Crystal; Space group; Theory; Formation energy referenced to the F-43m phases of SiC and SnC [meV per atom]
C3SiSn2; #44; RPA@r²SCAN; 55.02